According to r2SCAN+rVV10, a free-standing (010) slab of nonpolar orthorhombic (Pbcn) HfO2 with 4 cation layers (hkl relative to a 4.9 Å × 5.7 Å × 5.2 Å cell, unpassivated) (remark: not checked against measurements) has a mean cation q_Bader (cation layer 1 from the surface, two-face average) of 2.59 e and a mean cation q_Bader (cation layer 2 from the surface, two-face average) of 2.66 e. At the r2SCAN+rVV10 level, an M-phase (P21/c) ZrO2 (110) film with 8 layers of metal ions and vacuum on both sides (F substituted for O at 2 F per O, 1 O replaced per 39 Å² on each face) (remark: not checked against measurements) shows a mean cation q_Bader (cation layer 1 from the surface, two-face average) of 2.67 e, a mean cation q_Bader (cation layer 2 from the surface, two-face average) of 2.68 e, a mean cation q_Bader (cation layer 3 from the surface, two-face average) of 2.67 e and a mean cation q_Bader (cation layer 4 from the surface, two-face average) of 2.67 e. According to r2SCAN+rVV10, an unsupported (100) nanosheet comprising 6 cationic layers of orthorhombic Pca21-Hf0.5Zr0.5O2 (c as the polar axis, Hf and Zr alternating plane by plane, each face of the 26 Å² slab cell carrying 1 × (NH instead of O)) (remark: not checked against measurements) has a cation Bader charge averaged over cation layer 1 (layer 1 at the positive polar face) of 2.55 e, a cation Bader charge averaged over cation layer 2 (layer 1 at the positive polar face) of 2.66 e, a cation Bader charge averaged over cation layer 3 (layer 1 at the positive polar face) of 2.67 e, a cation Bader charge averaged over cation layer 4 (layer 1 at the positive polar face) of 2.67 e, a cation Bader charge averaged over cation layer 5 (layer 1 at the positive polar face) of 2.66 e and a cation Bader charge averaged over cation layer 6 (layer 1 at the positive polar face) of 2.55 e.